Calculated properties

compound & space group & case & theory & remark & result \\
\hline
monoclinic Cu5 Rh2(1 0 0) slab & C2/c & 11.4-Å-thick slab & LDA & doubtful: it includes the strain energy of another functional's geometry & surface energy 2.53 J/m2 \\
beta-MgMoO4 & C2/m & Ge substituting for O (site 2 of 5), 1 in 32 & HSE06 & - & lattice constant a 10.31 Å; lattice constant b 9.232 Å; lattice constant c 7.278 Å; mean distance from the doped site to its nearest neighbour 1.926 Å; change in volume per atom 2.201 % \\
monoclinic WB (tungsten monoboride) & C2/c & In$_\text{W}$, 1 of 14 replaced & rev-vdW-DF2 & doubtful: it includes the strain energy of another functional's geometry & substitution energy 4.00 eV \\
Mg2Pd4In3 & P-3m1 & (11-20) surface, 6.8 Å film & r2SCAN & - & density of states within about 0.2 eV of the Fermi level 0.387 states/eV per atom \\
magnesium metagermanate ilmenite & - & Ni$_\text{Mg}$, 1 of 8 replaced & r2SCAN & - & onset of strong absorption (10 per μm) 5.103 eV; reflectance at 589 nm 9.407 %; refractive index at 589 nm 1.885; extinction coefficient at 589 nm 0.000; refractive index at 193 nm 2.084; extinction coefficient at 193 nm 0.342 \\
tetragonal Cu1 Pd4 Si3 Sr2 & P$\bar{4}$m2 & V$_\text{Sr}$[0], 30-atom cell, μ$_i$ = μ$_i$(pure element) & PET-MAD-S 1.6 (machine-learned potential) & - & defect formation energy 3.65 eV \\
orthorhombic Au1 Hf1 N1 & Pmmn & - & PET-OMat-S (machine-learned potential) & doubtful; without LO-TO splitting & top optical phonon 649 cm-1 \\
ordered BiSbS$_{1.5}$Se$_{1.5}$ & - & P$_\text{Sb}$ (6-fold site) in a sheet, 1 of 12 replaced & BEEF-vdW & doubtful & ionization energy 5.76 eV \\
monoclinic Y$_2$GeO$_5$ (yttrium oxyorthogermanate) & C2/c & Cu$_\text{Ge}$, 1 of 4 replaced & DD-r2SCANH & doubtful & computed widest gap near the Fermi level 3.441 eV \\
monoclinic Pt3 S7 Se1 Sn1 & Cm & - & HSE06+D3(BJ) & - & computed widest gap near the Fermi level 1.035 eV; computed gap between filled and empty levels 1.035 eV \\
2H-CuAlO2 & P63/mmc & Tl substituting for Al, 1 in 18 & HISS & - & computed widest gap near the Fermi level 4.083 eV; computed gap between filled and empty levels 4.083 eV \\
RuAsSe & P21/c & (010) surface, 9.1 Å film & HSE06 & - & computed smallest direct gap 0.565 eV \\
monoclinic ordered AlAs$_{0.6}$Sb$_{0.4}$(0 1 0) slab & Cm & 4.2-Å-thick slab & HSE06 & - & computed band gap 2.32 eV \\
monoclinic Br1 H1 K2 O1(0 1 0) slab & P2$_1$/m & 8.4-Å-thick slab & PBEsol & - & surface energy 0.26 J/m2 \\
orthorhombic Ba3 O9 Ti2 Zr1 & Amm2 & V$_\text{O}$[0] (next to 2 Ti), cell size N$_{atoms}$ = 30 & HSE06 & - & computed widest gap near the Fermi level 3.113 eV; computed gap between filled and empty levels 0.436 eV \\
tetragonal Mg1 Ni1 Sc2(1 1 0) slab & P4/mmm & 4.5-Å-thick slab & r2SCAN+rVV10 & - & work function 3.43 eV \\